formula & space group & system & theory & density of states within about 0.2 eV of the Fermi energy [states/eV per atom] & strain energy [meV atom⁻¹] & mean biaxial stress (tension positive) [GPa] \\
\hline
rhombohedral NiB₄ & R3̄m, rhombohedral & biaxial ε_∥ = -1.6%, (0001) plane & LDA & 0.167 & 4.839 & -7.001 \\